Computed values

optB86b-vdW run on AgYS2 in P-421m finished: electron band mass = 0.42 m₀
PBEsol+DMFT run on B2 TiCo in Pm-3m finished: largest long-lived d-shell local moment in the paramagnetic state = 0.491 μB, max. instantaneous d moment = 1.625 μB, quasi-particle mass in units of the bare band mass = 1.710
MACE-MPA-0 (machine-learned potential) run on TaHf2C2N in P3m1 finished: C44 = 170.5 GPa, VRH Poisson's ratio = 0.257, longitudinal wave speed c_L in a polycrystal = 6.274 km s⁻¹, polycrystalline shear wave velocity = 3.589 km s⁻¹, θ_D from the mean sound velocity = 521.4 K
PBEsol run on Ga3InBNP4 in Cm finished: crystallographic density D_x = 4.568 g cm⁻³, average nearest-neighbor distance = 2.079 Å, unit-cell parameter a = 11.96 Å, b lattice parameter = 3.636 Å, unit-cell edge length c = 9.048 Å, lattice parameter β (conventional cell) = 119.2 °
HSE06 run on Ba3Se2Po in P-3m1, (10-10)-oriented surface, thickness t = 4.1 Å finished: calculated lowest direct bandgap = 1.834 eV
HISS run on AuSb2S2 in P21/m finished: calculated VBM–CBM gap = 0.0 eV
HSE06 run on CoTe in P4/nmm, Fe substituting for Co, 1 in 16 finished: M_tot per cell = 33.04 μB, largest local magnetic moment (spin contribution) = 3.264 μB
PBEsol run on SnMg4Sr2Ge3 in P-4m2, neutral vacant Mg site (Va(Mg)) (site 3 of 3), 30-atom host supercell finished: density of states within about 0.4 eV of the Fermi energy = 0.305 states/eV per atom
r2SCAN run on Ga3Pd2Ca3Ge in P-62m, (10-10)-oriented surface, thickness t = 12.6 Å finished: density of states within about 0.2 eV of the Fermi energy = 0.376 states/eV per atom
BEEF-vdW run on AuKC2 in P4/mmm, (110)-oriented surface, thickness t = 9.0 Å finished: electron affinity = 3.0 eV
PBEsol run on Pd3Te, slab model of the (110) surface, thickness ~14 Å, Zr replacing the outermost Pd atoms (remark: doubtful: the cells may differ in a second way, such as a distortion that only some of them made, so their differences needn't come from the stated change) finished: average nearest-neighbor distance = 2.645 Å, thickness excluding van der Waals radii = 14.03 Å, nearest-neighbor distance between a substituted site and the rest of the film = 2.647 Å
r2SCAN run on FeZn5Hg3Se9 in P31m, middle one of the dopant pairs finished: unit-cell parameter a = 7.102 Å, unit-cell edge length c = 20.53 Å, minimum distance between the two iron atoms = 6.490 Å
r2SCAN run on Ga3SeS2 in Cm, two-dimensional crystal, number of layers: 2 finished: calculated VBM–CBM gap = 2.3 eV
r2SCAN+D3(BJ) run on GaAgMgBa in R3m, neutral Mg on the Ag site (Mg(Ag)), 32-atom cell, chemical potentials of the pure elements (remark: doubtful: it includes the strain energy of another functional's geometry) finished: energy of formation = 0.5 eV
LDA run on SnPt3S4Se4 in Cm, sheet, 1 layer (remark: doubtful) finished: IP = 6.0 eV
PBEsol run on LaLu3Al4O12 in Im-3m finished: formation energy per atom = -3.2 eV atom⁻¹
HSE12s run on GaCdSbTe in R3m, (11-20)-oriented surface, thickness t = 8.8 Å finished: calculated lowest direct bandgap = 1.850 eV
MACE-MPA-0+D3(BJ) (machine-learned potential) run on Pt4HfS4Se6 in Cm finished: frequency of the lowest Γ-point optical mode (negative values denote imaginary frequencies) = 34.07 cm-1
HSE12s run on SrMg2In9 in P4/mmm finished: density of states within about 0.4 eV of the Fermi energy = 0.402 states/eV per atom
AM05 run on BiMgRb in P4/nmm, Se substitutional on Bi (Se(Bi)), site fraction 1/8 finished: ΔE_sub = -0.8 eV
r2SCAN+D3(BJ) run on NiAs-type BaO in P63/mmc, Ca substitutional on Ba (Ca(Ba)), site fraction 1/18 finished: calculated widest DOS gap near the Fermi level E_F = 2.927 eV, calculated HOMO-LUMO gap = 2.927 eV [measured: undoped BaO (phase not stated): band gap = 3.8 eV (123 to 303 K)]
HSE06 run on NiPbF6 in R-3 finished: largest local magnetic moment (spin contribution) = 1.804 μB
HSE06 run on V2NaScO7 in C2 finished: unit-cell parameter a = 7.261 Å, b lattice parameter = 8.719 Å, unit-cell edge length c = 4.876 Å, crystallographic density D_x = 3.115 g cm⁻³, average nearest-neighbor distance = 1.786 Å, lattice parameter β (conventional cell) = 103.3 °
r2SCAN run on Sn2InMg9 in P4/mmm, neutral Sn self-interstitial (Sn(i)), 24-atom host supercell (remark: doubtful) finished: density of states within about 0.4 eV of the Fermi energy = 0.347 states/eV per atom